Q: What does PBEsol give for the barium strontium cadmium arsenide BaSrCdAs2 (space group #36) (in the unit cell of BaSrMgAs2) (remark: without LO-TO splitting)?
A: The ω_max(Γ) is 175 cm^-1.

Q: What does PBEsol give for Cl2F2InK (space group #123)?
A: The incompressibility is 42 GPa.

Q: What does r²SCAN give for the Ta-W-Cu compound Ta2W2Cu (space group #139)?
A: The electronic density of states near the Fermi level (within about 0.2 eV) is 0.613 states/eV per atom, the directionally averaged bare plasma frequency is 4.153 eV, the Drude plasma frequency for light polarized in the basal plane is 4.455 eV, the intraband plasma energy for polarisation parallel to the c axis is 3.471 eV, the mean ρ0 × λ over crystal directions is 12.71 10⁻¹⁶ Ω m² and the ρ0λ within the basal plane is 11.37 10⁻¹⁶ Ω m².

Task: estimate the r²SCAN result for the barium zirconium tantalum oxide Ba2ZrTaO6 (space group #225).
Answer: dimensionless electron–phonon coupling λel-ph 0.202 and electronic mean free path ℓ at room temperature 14.04 nm